When trigonal ordered Ta$_{0.5}$Nb$_{0.5}$C (space group P3m1, No. 156) is calculated with GGA-PBEsol, the volume per atom is 11 Å³/atom.